Relaxed structures from a DFT study of Si on Ga's site at the Sb core of the 90° Shockley partial in GaSb (F-43m)

They can include metastable forms and reference structures, such as a clean host or a free molecule. Learned potentials proposed many of the starting structures, and made any amorphous part.

The defect in the dipole's cell (Ga287Sb288Si, charge +1), relaxed in r2SCAN:
576
Lattice="21.2393 -21.3152 0.0118 23.7565 21.3152 -0.032 0 0 17.3492" pbc="T T T"
Sb 22.124 -18.207 0.012
Ga 24.601 -17.31 0.01
Sb 24.491 -14.654 0.008
Sb 16.981 -14.631 0.011
Ga 19.493 -13.745 0.012
Ga 26.958 -13.723 0.002
Sb 11.883 -11.099 0.019
Sb 19.448 -11.084 0.009
Sb 26.919 -11.081 -0.001
Ga 21.958 -10.205 0.006
Sb 29.419 -7.572 -0.005
Sb 21.984 -7.546 0.007
Ga 24.491 -6.657 0.003
Ga 31.91 -6.72 0.016
Ga 9.304 -6.623 0.017
Ga 16.985 -6.646 0
Sb 31.942 -4.067 0.016
Sb 9.213 -3.959 0.018
Sb 17.105 -3.986 -0.005
Sb 24.606 -3.996 0.004
Ga 4.148 -3.104 0.016
Ga 19.655 -3.107 0.002
Ga 27.115 -3.101 -0.003
Sb 20.009 -0.46 0.003
Ga 1.228 0.45 0.033
Sb 22.85 3.106 -0.001
Sb 38.369 3.08 0.015
Sb 15.516 3.231 -0.001
Ga 25.372 4.014 -0.001
Ga 40.869 4.03 -0.01
Ga 17.993 4.054 0.001
Sb 33.106 6.582 0.011
Sb 18.064 6.687 0.005
Sb 25.495 6.67 -0.001
Ga 35.631 7.522 -0.005
Ga 20.547 7.566 -0.003
Ga 28.016 7.55 0.003
Sb 20.572 10.213 0.001
Sb 28.06 10.212 -0.002
Ga 15.607 11.037 0.026
Ga 23.058 11.11 -0.008
Ga 30.579 11.094 0.011
Sb 23.022 13.765 -0.011
Sb 30.556 13.763 -0.005
Ga 18.049 14.575 -0.02
Ga 25.514 14.656 -0.013
Sb 25.408 17.313 -0.021
Ga 20.402 18.187 -0.021
Sb 3.77 -0.45 0.097
Ga 8.599 0.426 0.078
Ga 33.067 3.88 0.082
Sb 15.582 13.676 0.068
Ga 34.443 -3.307 0.161
Ga 14.949 0.672 0.341
Sb 34.964 -0.713 0.647
Ga 12.659 0.658 1.339
Sb 37.606 -0.643 1.925
Sb 13.229 -3.862 2.003
Sb 11.878 3.149 2.022
Sb 30.626 -11.103 2.144
Ga 13.175 -6.55 2.094
Ga 15.859 -3.046 2.143
Sb 31.089 -0.503 2.129
Ga 26.272 0.464 2.102
Ga 42.503 0.476 2.129
Ga 7.033 4.051 2.12
Ga 14.287 4.144 2.133
Ga 9.418 7.584 2.096
Sb 21.65 17.291 2.146
Ga 24.12 18.195 2.144
Sb 18.395 -18.188 2.179
Ga 20.887 -17.29 2.181
Sb 20.757 -14.639 2.177
Sb 28.191 -14.626 2.152
Ga 15.666 -13.788 2.181
Ga 23.251 -13.755 2.173
Sb 15.655 -11.102 2.171
Sb 23.203 -11.101 2.171
Ga 33.125 -10.294 2.159
Ga 10.623 -10.164 2.192
Ga 18.181 -10.205 2.181
Ga 25.692 -10.206 2.172
Sb 33.109 -7.666 2.165
Sb 25.713 -7.554 2.171
Sb 10.636 -7.467 2.179
Sb 18.213 -7.533 2.187
Ga 20.742 -6.657 2.178
Ga 28.206 -6.678 2.163
Sb 5.456 -3.971 2.194
Sb 20.865 -3.994 2.185
Sb 28.296 -4.021 2.166
Ga 38.001 -3.258 2.162
Ga 30.789 -3.163 2.193
Ga 23.39 -3.093 2.17
Ga 7.963 -3.024 2.23
Sb 16.413 -0.431 2.245
Sb 23.724 -0.443 2.154
Ga 18.904 0.447 2.204
Ga 5.082 0.454 2.249
Sb 4.597 3.098 2.168
Sb 19.146 3.103 2.173
Sb 26.631 3.109 2.154
Ga 36.948 3.875 2.173
Ga 21.641 4.003 2.171
Ga 29.198 3.974 2.169
Sb 29.293 6.645 2.163
Sb 36.89 6.578 2.158
Sb 21.76 6.659 2.167
Sb 14.351 6.754 2.168
Ga 31.842 7.491 2.199
Ga 16.845 7.558 2.175
Ga 24.256 7.565 2.167
Sb 16.853 10.191 2.189
Sb 24.301 10.223 2.165
Sb 31.871 10.19 2.173
Ga 19.327 11.09 2.168
Ga 26.806 11.116 2.164
Sb 19.287 13.739 2.166
Sb 26.786 13.779 2.16
Ga 21.762 14.638 2.157
Ga 29.295 14.679 2.166
Sb 23.766 20.853 2.153
Ga 35.579 -6.811 2.268
Sb 34.301 3.013 2.298
Sb 35.554 -4.17 2.368
Sb 7.673 -0.362 2.415
Ga 33.527 0.465 2.586
Sb 12.669 -0.382 3.871
Ga 12.08 -2.977 4.226
Sb 41.229 -0.462 4.239
Ga 38.662 0.465 4.21
Ga 10.673 4.102 4.221
Sb 10.656 6.731 4.25
Sb 22.132 -18.203 4.348
Sb 24.484 -14.657 4.343
Sb 16.977 -14.645 4.343
Ga 19.491 -13.757 4.343
Ga 26.962 -13.77 4.336
Sb 19.451 -11.097 4.342
Sb 26.907 -11.124 4.335
Ga 29.388 -10.257 4.319
Ga 14.397 -10.156 4.33
Ga 21.96 -10.214 4.34
Sb 21.99 -7.556 4.34
Sb 29.378 -7.625 4.33
Sb 14.413 -7.463 4.303
Ga 31.877 -6.855 4.334
Ga 24.491 -6.657 4.337
Sb 31.88 -4.237 4.332
Sb 24.607 -4.001 4.334
Ga 4.114 -3.119 4.35
Ga 27.11 -3.107 4.331
Sb 3.752 -0.461 4.349
Sb 27.383 -0.453 4.307
Ga 29.87 0.449 4.256
Ga 1.244 0.459 4.323
Sb 15.435 3.098 4.277
Sb 22.866 3.108 4.335
Sb 38.327 3.105 4.324
Sb 8.206 3.223 4.323
Ga 17.92 3.984 4.335
Ga 25.39 4.01 4.327
Ga 40.853 4.013 4.307
Sb 18.034 6.638 4.341
Sb 25.513 6.673 4.328
Ga 20.52 7.535 4.333
Ga 35.63 7.513 4.337
Ga 13.127 7.596 4.335
Ga 28.035 7.564 4.328
Sb 13.117 10.219 4.34
Sb 20.557 10.188 4.332
Sb 28.087 10.236 4.327
Ga 23.043 11.095 4.333
Ga 30.612 11.138 4.333
Sb 23.009 13.751 4.328
Sb 30.622 13.828 4.326
Ga 18.05 14.601 4.343
Ga 25.5 14.642 4.324
Sb 25.384 17.297 4.316
Ga 20.409 18.203 4.31
Ga 24.609 -17.305 4.35
Sb 11.884 -11.104 4.354
Ga 16.96 -6.606 4.354
Ga 9.388 -6.501 4.357
Sb 39.213 -4.064 4.358
Sb 17.048 -3.934 4.364
Sb 9.413 -3.791 4.359
Ga 19.622 -3.084 4.35
Sb 19.991 -0.438 4.425
Ga 15.154 0.427 4.392
Ga 22.54 0.457 4.365
Sb 30.431 3.064 4.36
Sb 33.094 6.592 4.405
Ga 15.614 11.035 4.361
Sb 15.598 13.666 4.4
Ga 34.286 -3.288 4.54
Ga 33.05 3.898 4.47
Ga 8.787 0.656 4.689
Sb 33.812 -0.692 5.044
Ga 11.071 0.645 5.693
Sb 31.167 -0.667 6.266
Sb 37.667 -0.499 6.433
Ga 42.494 0.461 6.419
Sb 11.819 3.135 6.37
Ga 9.429 7.569 6.439
Sb 18.367 -18.2 6.512
Ga 20.866 -17.305 6.516
Sb 20.745 -14.649 6.516
Sb 28.189 -14.617 6.52
Ga 23.242 -13.767 6.514
Ga 15.711 -13.736 6.51
Sb 15.679 -11.067 6.494
Sb 23.193 -11.111 6.512
Sb 30.63 -11.108 6.485
Ga 33.116 -10.256 6.521
Ga 10.624 -10.166 6.522
Ga 18.202 -10.193 6.508
Ga 25.682 -10.221 6.502
Sb 25.697 -7.571 6.507
Sb 33.107 -7.629 6.529
Sb 10.635 -7.471 6.522
Sb 18.233 -7.532 6.503
Ga 20.757 -6.655 6.507
Ga 28.19 -6.711 6.501
Ga 13.171 -6.552 6.493
Sb 28.254 -4.067 6.505
Sb 5.428 -4.007 6.508
Sb 20.881 -3.998 6.503
Sb 13.218 -3.862 6.482
Ga 30.742 -3.267 6.478
Ga 37.962 -3.164 6.507
Ga 7.923 -3.052 6.506
Ga 23.407 -3.098 6.505
Sb 23.758 -0.45 6.521
Ga 26.266 0.481 6.5
Sb 4.597 3.111 6.509
Sb 19.123 3.092 6.508
Sb 26.616 3.124 6.506
Ga 14.303 4.001 6.462
Ga 21.632 3.991 6.5
Ga 29.164 4.009 6.499
Ga 37.042 4 6.526
Ga 7.044 4.063 6.519
Sb 14.328 6.651 6.483
Sb 21.754 6.652 6.502
Sb 29.279 6.671 6.507
Sb 36.956 6.665 6.501
Ga 16.812 7.526 6.508
Ga 24.256 7.55 6.497
Ga 31.815 7.546 6.539
Sb 16.839 10.17 6.528
Sb 24.298 10.209 6.498
Sb 31.861 10.225 6.514
Ga 19.321 11.06 6.5
Ga 26.804 11.097 6.497
Sb 19.296 13.707 6.496
Sb 26.774 13.758 6.492
Ga 21.76 14.644 6.494
Ga 29.281 14.648 6.49
Sb 21.654 17.303 6.485
Ga 24.128 18.207 6.484
Sb 23.799 20.868 6.46
Ga 35.592 -6.803 6.576
Sb 35.567 -4.171 6.644
Ga 15.812 -3.005 6.556
Sb 7.332 -0.438 6.613
Ga 4.851 0.449 6.556
Ga 18.677 0.451 6.584
Sb 34.524 3.066 6.632
Sb 16.074 -0.347 6.739
Ga 35.24 0.496 6.93
Sb 11.069 -0.415 8.203
Ga 38.908 0.446 8.548
Sb 14.447 -7.513 8.639
Sb 39.209 -4.1 8.648
Ga 11.712 -3.007 8.553
Sb 27.563 -0.456 8.602
Sb 41.386 -0.464 8.624
Ga 30.152 0.452 8.553
Sb 30.473 3.094 8.638
Ga 10.687 4.082 8.557
Sb 10.648 6.709 8.607
Ga 13.131 7.552 8.648
Sb 22.124 -18.207 8.686
Ga 24.6 -17.31 8.685
Sb 24.492 -14.654 8.682
Sb 16.981 -14.631 8.683
Ga 19.492 -13.745 8.687
Ga 26.958 -13.721 8.676
Sb 11.884 -11.091 8.694
Sb 19.449 -11.084 8.684
Sb 26.921 -11.079 8.674
Ga 14.409 -10.19 8.667
Ga 21.959 -10.204 8.681
Ga 29.412 -10.213 8.653
Sb 29.425 -7.567 8.67
Sb 21.987 -7.544 8.682
Ga 24.494 -6.655 8.678
Ga 31.915 -6.706 8.69
Ga 9.304 -6.622 8.692
Ga 16.986 -6.644 8.675
Sb 31.963 -4.054 8.688
Sb 9.213 -3.959 8.693
Sb 17.107 -3.984 8.669
Sb 24.613 -3.993 8.679
Ga 4.147 -3.105 8.691
Ga 19.657 -3.106 8.676
Ga 27.123 -3.096 8.671
Sb 20.013 -0.458 8.678
Ga 1.222 0.449 8.711
Ga 22.526 0.46 8.662
Sb 8.269 3.104 8.658
Sb 22.852 3.107 8.673
Sb 38.357 3.071 8.674
Sb 15.516 3.232 8.673
Ga 33.068 3.918 8.733
Ga 25.374 4.014 8.673
Ga 40.854 4.026 8.661
Ga 17.993 4.056 8.675
Sb 33.1 6.608 8.696
Sb 18.064 6.689 8.677
Sb 25.497 6.67 8.674
Ga 28.018 7.55 8.677
Ga 35.629 7.531 8.665
Ga 20.546 7.569 8.672
Sb 13.123 10.18 8.657
Sb 20.571 10.216 8.675
Sb 28.061 10.212 8.674
Ga 15.606 11.044 8.697
Ga 23.057 11.111 8.666
Ga 30.58 11.092 8.688
Sb 15.582 13.682 8.737
Sb 23.02 13.767 8.663
Sb 30.556 13.763 8.671
Ga 18.052 14.574 8.657
Ga 25.513 14.657 8.662
Sb 25.405 17.314 8.655
Ga 20.404 18.186 8.655
Sb 3.766 -0.45 8.773
Ga 8.598 0.426 8.752
Ga 34.46 -3.263 8.857
Ga 14.948 0.672 9.015
Sb 34.986 -0.684 9.356
Ga 12.659 0.658 10.013
Sb 37.62 -0.656 10.578
Sb 13.229 -3.861 10.678
Sb 11.878 3.149 10.697
Sb 18.395 -18.188 10.849
Sb 28.191 -14.625 10.827
Ga 23.252 -13.755 10.848
Sb 15.656 -11.101 10.845
Sb 23.205 -11.099 10.845
Sb 30.626 -11.102 10.818
Ga 33.125 -10.292 10.834
Ga 25.694 -10.204 10.846
Sb 33.111 -7.663 10.839
Sb 25.716 -7.551 10.845
Ga 28.21 -6.674 10.836
Ga 13.175 -6.55 10.769
Sb 28.303 -4.016 10.841
Ga 38.006 -3.269 10.833
Ga 23.393 -3.091 10.843
Ga 15.859 -3.046 10.817
Sb 31.118 -0.498 10.818
Sb 23.732 -0.442 10.829
Ga 26.284 0.462 10.772
Ga 42.501 0.475 10.818
Sb 4.597 3.098 10.843
Sb 19.146 3.104 10.847
Sb 26.633 3.108 10.829
Ga 36.947 3.878 10.832
Ga 21.641 4.004 10.844
Ga 29.201 3.971 10.833
Ga 7.033 4.051 10.795
Ga 14.287 4.143 10.807
Sb 29.293 6.643 10.839
Sb 36.89 6.581 10.826
Sb 21.759 6.66 10.841
Sb 14.351 6.753 10.842
Ga 9.418 7.585 10.77
Ga 16.845 7.557 10.847
Ga 24.256 7.565 10.841
Sb 24.301 10.224 10.839
Ga 19.327 11.09 10.845
Ga 26.806 11.117 10.839
Sb 19.287 13.738 10.843
Sb 26.786 13.779 10.834
Ga 21.762 14.638 10.834
Ga 29.295 14.68 10.841
Sb 21.649 17.291 10.824
Ga 24.119 18.196 10.823
Sb 23.765 20.853 10.838
Ga 20.887 -17.29 10.855
Sb 20.758 -14.639 10.85
Ga 15.666 -13.787 10.852
Ga 10.623 -10.164 10.868
Ga 18.181 -10.204 10.854
Sb 10.636 -7.466 10.855
Sb 18.214 -7.532 10.861
Ga 35.585 -6.822 10.946
Ga 20.743 -6.656 10.853
Sb 5.455 -3.971 10.869
Sb 20.866 -3.993 10.859
Ga 30.798 -3.157 10.86
Ga 7.963 -3.024 10.905
Sb 16.413 -0.431 10.918
Ga 18.903 0.448 10.877
Ga 5.081 0.454 10.924
Ga 31.84 7.495 10.882
Sb 16.854 10.189 10.858
Sb 31.871 10.193 10.857
Sb 35.565 -4.186 11.041
Sb 34.301 3.027 10.955
Sb 7.672 -0.362 11.089
Ga 33.566 0.473 11.264
Sb 12.669 -0.383 12.545
Ga 38.631 0.471 12.846
Ga 12.08 -2.977 12.901
Sb 41.208 -0.461 12.929
Ga 29.876 0.447 12.933
Ga 10.673 4.101 12.895
Sb 10.655 6.73 12.924
Sb 22.133 -18.202 13.022
Ga 24.61 -17.304 13.024
Sb 24.486 -14.655 13.017
Sb 16.977 -14.645 13.015
Ga 19.491 -13.757 13.017
Ga 26.964 -13.768 13.01
Sb 11.883 -11.108 13.03
Sb 19.451 -11.098 13.016
Sb 26.91 -11.121 13.009
Ga 29.392 -10.253 12.993
Ga 14.397 -10.159 13.004
Ga 21.96 -10.215 13.014
Sb 21.99 -7.556 13.014
Sb 29.384 -7.618 13.004
Sb 14.412 -7.466 12.978
Ga 31.884 -6.846 13.008
Ga 24.492 -6.658 13.011
Ga 16.959 -6.608 13.028
Ga 9.388 -6.501 13.032
Sb 31.883 -4.222 13.008
Sb 39.212 -4.062 13.033
Sb 24.607 -4.001 13.007
Sb 17.047 -3.936 13.038
Sb 9.413 -3.791 13.034
Ga 4.114 -3.119 13.025
Ga 19.621 -3.084 13.023
Ga 27.109 -3.108 13.003
Sb 3.754 -0.46 13.026
Sb 27.387 -0.454 12.984
Ga 1.247 0.461 13.002
Ga 22.538 0.457 13.034
Sb 15.435 3.097 12.951
Sb 22.865 3.107 13.009
Sb 30.424 3.062 13.035
Sb 38.333 3.112 12.981
Sb 8.206 3.223 12.997
Ga 17.92 3.983 13.009
Ga 25.389 4.01 12.999
Ga 40.862 4.014 12.978
Sb 18.033 6.637 13.015
Sb 25.511 6.673 13.002
Ga 20.52 7.533 13.008
Ga 35.632 7.507 13.008
Ga 13.127 7.593 13.009
Ga 28.033 7.564 13.001
Sb 13.117 10.216 13.013
Sb 20.557 10.186 13.007
Sb 28.086 10.236 13.002
Ga 15.619 11.02 13.036
Ga 23.042 11.094 13.008
Ga 30.61 11.141 13.012
Sb 23.009 13.75 13.003
Sb 30.621 13.829 13.003
Ga 18.05 14.598 13.023
Ga 25.5 14.641 13
Sb 25.385 17.296 12.992
Ga 20.409 18.204 12.989
Sb 19.989 -0.438 13.097
Ga 15.154 0.426 13.066
Ga 33.043 3.877 13.126
Sb 33.099 6.579 13.091
Sb 15.605 13.648 13.072
Ga 34.307 -3.313 13.219
Ga 8.788 0.656 13.363
Sb 33.795 -0.696 13.758
Ga 11.071 0.645 14.367
Sb 31.145 -0.655 14.974
Sb 11.818 3.135 15.044
Sb 37.636 -0.48 15.105
Ga 42.491 0.463 15.092
Ga 14.303 3.999 15.136
Ga 9.429 7.567 15.113
Sb 23.797 20.869 15.137
Sb 18.37 -18.198 15.185
Ga 20.87 -17.303 15.19
Sb 20.746 -14.648 15.191
Sb 28.189 -14.618 15.195
Ga 23.243 -13.767 15.188
Ga 15.708 -13.749 15.184
Sb 15.674 -11.077 15.168
Sb 23.193 -11.111 15.186
Sb 30.629 -11.111 15.16
Ga 33.114 -10.264 15.194
Ga 10.624 -10.169 15.197
Ga 18.198 -10.199 15.182
Ga 25.683 -10.22 15.176
Sb 25.697 -7.57 15.181
Sb 33.102 -7.637 15.204
Sb 10.635 -7.474 15.197
Sb 18.23 -7.537 15.177
Ga 35.595 -6.843 15.249
Ga 20.754 -6.658 15.181
Ga 28.19 -6.711 15.175
Ga 13.171 -6.555 15.167
Sb 28.249 -4.065 15.179
Sb 5.429 -4.006 15.183
Sb 20.877 -4 15.177
Sb 13.217 -3.864 15.157
Ga 30.737 -3.264 15.156
Ga 37.943 -3.183 15.184
Ga 7.924 -3.052 15.181
Ga 23.403 -3.1 15.178
Ga 15.811 -3.007 15.23
Sb 23.749 -0.451 15.192
Ga 4.856 0.45 15.231
Ga 26.253 0.482 15.168
Sb 4.598 3.111 15.183
Sb 19.123 3.092 15.182
Sb 26.612 3.124 15.18
Ga 21.632 3.99 15.173
Ga 29.16 4.011 15.174
Ga 37.077 3.979 15.201
Ga 7.045 4.063 15.194
Sb 14.328 6.649 15.157
Sb 36.947 6.647 15.177
Sb 21.753 6.65 15.176
Sb 29.276 6.671 15.181
Ga 16.813 7.52 15.184
Ga 24.255 7.549 15.172
Ga 31.814 7.539 15.216
Sb 16.841 10.163 15.206
Sb 24.298 10.208 15.173
Sb 31.861 10.221 15.19
Ga 19.322 11.057 15.176
Ga 26.803 11.096 15.171
Sb 19.297 13.706 15.173
Sb 26.774 13.758 15.166
Ga 21.761 14.643 15.17
Ga 29.28 14.65 15.165
Sb 21.655 17.302 15.16
Ga 24.128 18.207 15.16
Sb 35.566 -4.21 15.318
Sb 7.335 -0.438 15.287
Ga 18.675 0.451 15.257
Sb 34.555 3.007 15.314
Sb 16.072 -0.348 15.414
Si 35.223 0.435 15.61
Sb 11.071 -0.415 16.877
Ga 11.712 -3.007 17.227
Ga 30.105 0.46 17.247
Ga 38.884 0.456 17.245
Ga 10.687 4.081 17.232
Ga 14.408 -10.195 17.342
Ga 29.41 -10.217 17.328
Sb 14.446 -7.517 17.314
Sb 39.204 -4.092 17.327
Sb 27.532 -0.458 17.274
Sb 41.367 -0.463 17.288
Ga 22.521 0.459 17.336
Sb 8.269 3.103 17.333
Sb 30.462 3.094 17.316
Sb 10.647 6.708 17.281
Ga 13.131 7.549 17.322
Sb 13.123 10.177 17.331
